First-principles data

Tl5Te2Br [I4/mcm] | r²SCAN+rVV10 | thallium 6s occupation number per atom: 1.8 | normalized first moment of the occupied Tl 6s projected density of states about the VBM: -5.34 eV | thallium 6p occupation number per atom: 1.1 | tellurium 5s occupation number per atom: 1.7 | normalized first moment of the occupied Te 5s projected density of states about the VBM: -10.83 eV | tellurium 5p occupation number per atom: 4.3
Pb4TlSb3O13 [R3m] | r²SCAN | lead 6p occupation number per atom: 1.0 | normalized first moment of the occupied Pb 6p projected density of states about the VBM: -2.92 eV | antimony 5s occupation number per atom: 0.7 | normalized first moment of the occupied Sb 5s projected density of states about the VBM: -8.24 eV | antimony 5p occupation number per atom: 1.1 | normalized first moment of the occupied Sb 5p projected density of states about the VBM: -4.84 eV
C18H34Ge4S2 [P-1] | r²SCAN+rVV10 | hydrogen 1s occupation number per atom: 0.6 | normalized first moment of the occupied H 1s projected density of states about the VBM: -5.15 eV | sulfur 3p occupation number per atom: 3.9 | normalized first moment of the occupied S 3p projected density of states about the VBM: -4.01 eV
PtPd3K2Se6 [R-3m] | r²SCAN+rVV10 | potassium 3p occupation number per atom: 6.0 | normalized first moment of the occupied K 3p projected density of states about the VBM: -13.75 eV | palladium 4d occupation number per atom: 9.0 | normalized first moment of the occupied Pd 4d projected density of states about the VBM: -2.30 eV | platinum 5d occupation number per atom: 8.4 | normalized first moment of the occupied Pt 5d projected density of states about the VBM: -3.31 eV
La2NiSb4 [P-4m2] | r²SCAN+rVV10 | lanthanum 5d occupation number per atom: 2.2 | La 5d-band center vs. E_F (occupied states): -2.39 eV | lanthanum 4f occupation number per atom: 0.2 | La 4f-band center vs. E_F (occupied states): -1.50 eV | nickel 3d occupation number per atom: 8.9 | Ni 3d-band center vs. E_F (occupied states): -1.89 eV
PtRhMn6 [P4/mmm] | r²SCAN | manganese 3d occupation number per atom: 5.6 | Mn 3d-band center vs. E_F (occupied states): -3.47 eV | rhodium 4d occupation number per atom: 8.5 | Rh 4d-band center vs. E_F (occupied states): -2.96 eV | platinum 5d occupation number per atom: 9.1 | Pt 5d-band center vs. E_F (occupied states): -4.23 eV
Sc2Ge2O7 [Fd-3m] | r²SCAN | scandium 3d occupation number per atom: 1.1 | normalized first moment of the occupied Sc 3d projected density of states about the VBM: -2.78 eV | germanium 4s occupation number per atom: 0.6 | normalized first moment of the occupied Ge 4s projected density of states about the VBM: -7.47 eV | germanium 4p occupation number per atom: 0.9 | normalized first moment of the occupied Ge 4p projected density of states about the VBM: -4.54 eV
Ca2Sn [Pnma] | r²SCAN | tin 5s occupation number per atom: 1.7 | normalized first moment of the occupied Sn 5s projected density of states about the VBM: -6.94 eV | tin 5p occupation number per atom: 4.5 | normalized first moment of the occupied Sn 5p projected density of states about the VBM: -1.45 eV